Q: What does rev-vdW-DF2 give for the reaction Mo((CH3)3CN)2(N(CH3)2)2* → Mo(CH3C(CH2)(CH3)N)((CH3)3CN)(N(CH3)2)2* + H* on Mo(321) precovered with 1.8 (CH3)3CN per nm² (1.67 nm² cell) (remark: this method missed its lab check on clean surfaces' barriers; it may split as it lands)?
A: The intrinsic activation energy of the surface step, from the adsorbed reactant is 0.55 eV.

Q: What does rev-vdW-DF2 give for Rh–CH3C(O)CHC(CH2)O bond cleavage in adsorbed Rh(CH3C(O)CHC(CH2)O) on Rh(100), with both fragments staying adsorbed (remark: this method missed its lab check; the barrier may be too low, as DFT didn't follow the whole path; an earlier saddle may be higher)?
A: The intrinsic activation energy of the surface step, from the adsorbed reactant is 0.99 eV.

Q: What does r2SCAN+rVV10//rev-vdW-DF2 give for the reaction Ru(CH2CHCHCH2)(PhEt)* → Ru(cyclo[C(CHCH3)CHCHCHCHCH])(CH2CHCHCH2)* + H* on Ru(0001) precovered with 7.5 CO per nm² (1.59 nm² cell, PhEt: ethylbenzene) (remark: the same calculation in rev-vdW-DF2 missed its lab check on clean surfaces' barriers; an adsorbate's ring lies on the surface, and has nearly left its metal; an adsorbed state may be short-lived)?
A: The intrinsic activation energy of the surface step, from the adsorbed reactant is 0.70 eV.